crystal	system	theory	remark	thermochemical threshold energy at 0 K [eV]
gas-phase dissociative electron attachment e⁻ + Mo(CO)4(py) → Mo(CO)3(py)⁻ + CO	py: pyridine	r2SCAN-D4//ωB97X-D3(BJ)	not checked against measurements	0.12
the gas-phase dissociative ionization e⁻ + LaCl3(NCMe) → LaCl3 + MeCN⁺ + 2 e⁻	NCMe: acetonitrile	CCSD(T)//ωB97X-D3(BJ)	not checked against measurements	13.29
Cl⁺ fragment ion production via e⁻ + Ti(GeH3)Cl3 → Ti(GeH3)Cl2 + Cl⁺ + 2e⁻ in the gas phase	-	CCSD(T)//ωB97X-D3(BJ)	not checked against measurements; some of this molecule's thresholds have a large triples correction	17.29
gas-phase ion-pair formation e⁻ + Zr(NHMe)(NMe2)3 → Zr(NMe2)3⁺ + NHMe⁻ + e⁻	-	B2GP-PLYP-D3(BJ)//ωB97X-D3(BJ)	not checked against measurements	8.74
gas-phase dissociative ionization e⁻ + Sc(NH2)(NEtMe)2 → Sc(NH2)(NEtMe) + NEtMe⁺ (rearranged) + 2 e⁻	-	PBE0-D3(BJ)//ωB97X-D3(BJ)	not checked against measurements	8.84
gas-phase dissociative electron attachment e⁻ + MnCp(CO)(PF3) → MnCp(PF3)⁻ + CO	-	r2SCAN-D4//ωB97X-D3(BJ)	not checked against measurements; a ground state's spin is unsure	0.58
reaction NbCl5(thf)(g) + e⁻ → NbCl5⁻(g) + THF(g)	thf: tetrahydrofuran	B2GP-PLYP-D3(BJ)//ωB97X-D3(BJ)	not checked against measurements	-1.99
gas-phase ion-pair formation e⁻ + Te(NH2)(NHtBu) → Te(NH2)⁻ + NHtBu⁺ (rearranged) + e⁻	-	CCSD(T)//ωB97X-D3(BJ)	not checked against measurements	5.63
the gas-phase dissociative ionization e⁻ + ZrF4(OH2) → ZrF4 + H2O⁺ + 2 e⁻	-	CCSD(T)//ωB97X-D3(BJ)	not checked against measurements	13.25
gas-phase dissociative electron attachment e⁻ + MgCp(vinyl) → MgCp⁻ + C2H3	-	PBE0-D3(BJ)//ωB97X-D3(BJ)	not checked against measurements	2.02
the gas-phase dissociative electron attachment e⁻ + GeCl3(OMe) → GeCl2(OMe) + Cl⁻	-	CCSD(T)//ωB97X-D3(BJ)	not checked against measurements	0.42
gas-phase ion-pair formation e⁻ + RhCp(CO)(thf) → RhCp(thf)⁻ (as loosely held pieces) + CO⁺ + e⁻	thf: tetrahydrofuran	r2SCAN-D4//ωB97X-D3(BJ)	not checked against measurements; a ground state's spin is unsure	16.16
gas-phase dissociative ionization e⁻ + Cu(nacnac)(PF3) → Cu(PF3)⁺ + nacnac + 2 e⁻	nacnac: N,N'-dimethyl-2,4-pentanediiminato	B2GP-PLYP-D3(BJ)//ωB97X-D3(BJ)	not checked against measurements; spin-contaminated	11.39
gas-phase dissociative electron attachment e⁻ + Nb(SiMe3)F4 → Nb(SiMe3)F3 + F⁻	-	PBE0-D3(BJ)//ωB97X-D3(BJ)	not checked against measurements	2.02
gas-phase ion-pair formation e⁻ + LaH(tBu)2 → La(tBu)2⁺ + H⁻ + e⁻	-	ωB97M-V//ωB97X-D3(BJ)	not checked against measurements	6.70
gas-phase ion-pair formation e⁻ + GaCl2(iPr-amd) → GaCl(iPr-amd)⁺ + Cl⁻ + e⁻	iPr-amd: N,N'-diisopropylacetamidinato	B2GP-PLYP-D3(BJ)//ωB97X-D3(BJ)	not checked against measurements	6.87
the gas-phase ion-pair formation e⁻ + GeH2(NMe2)2 → GeH2(NMe2)⁻ + NMe2⁺ (rearranged) + e⁻	-	CCSD(T)//ωB97X-D3(BJ)	not checked against measurements	7.29
electron-impact dissociative ionization of gaseous SiCl3(hmds) to neutral SiCl3 and a rearranged hmds⁺ cation, with 2 electrons leaving	hmds: bis(trimethylsilyl)amido	B2GP-PLYP-D3(BJ)//ωB97X-D3(BJ)	not checked against measurements	10.44
the gas-phase dissociative electron attachment e⁻ + InMe3(C2H4) → InMe2(C2H4)⁻ (as loosely held pieces) + CH3	-	r2SCAN-D4//ωB97X-D3(BJ)	not checked against measurements	1.39
the gas-phase dissociative electron attachment e⁻ + IrCp(CO)(NCMe) → IrCp(CO)⁻ + MeCN	NCMe: acetonitrile	ωB97M-V//ωB97X-D3(BJ)	not checked against measurements	0.20
the gas-phase dissociative electron attachment e⁻ + Ti(tBu)(OMe)3 → Ti(OMe)3⁻ + tBu	-	PBE0-D3(BJ)//ωB97X-D3(BJ)	not checked against measurements	2.02
the gas-phase dissociative ionization e⁻ + Sc(OH)(OEt)2 → Sc(OEt)2⁺ + OH + 2 e⁻	-	PBE0-D3(BJ)//ωB97X-D3(BJ)	not checked against measurements	10.81
gas-phase dissociative ionization e⁻ + Hf(NMe2)3(NSi2H6) → Hf(NMe2)3 + NSi2H6⁺ (rearranged) + 2 e⁻	-	B2GP-PLYP-D3(BJ)//ωB97X-D3(BJ)	not checked against measurements	11.03
gas-phase dissociative ionization NbCl5(py) + e⁻ → NbCl5 + C5H5N⁺ + 2 e⁻	py: pyridine	r2SCAN-D4//ωB97X-D3(BJ)	not checked against measurements	9.91